r2SCAN with HSE06 band edges gives magnesium in an interstitial position (Mg<sub>i</sub>) in wurtzite GaN (space group P6<sub>3</sub>mc, #186) (in the growth that favours it most) (remark: further charges may be stable) a defect formation energy with E<sub>F</sub> halfway between the VBM and CBM of 2.96 eV.